Computed values

r2SCAN+U run on Cs₂RbPu₃F₁₂ [R3̄m, No. 166] finished: volume magnetization μ_0M = 0.40 T
DFT-r2SCAN run on EuAg2SiS4 [I222] finished: volume magnetization μ_0M = 0.47 T
r2SCAN+U run on MnCrTi(PO₄)₃ [R3c, No. 161] finished: volume magnetization μ_0M = 0.11 T
r2SCAN+U run on Mn3OF8 [P-1] finished: volume magnetization μ_0M = 0.90 T
DFT-r2SCAN run on Ni₅Zn₃ [Cmmm, No. 65] finished: volume magnetization μ_0M = 0.14 T, P(E_F) = -51 %
r2SCAN+rVV10 run on K₂AcUSe₄ [P2/m, No. 10] finished: volume magnetization μ_0M = 0.14 T
r2SCAN+rVV10 run on Na₃GdI₆ [C2, No. 5] finished: volume magnetization μ_0M = 0.22 T
DFT-r2SCAN run on ScZr₂Ir₂ [Cmcm, No. 63] finished: volume magnetization μ_0M = 0.038 T, P(E_F) = -10 %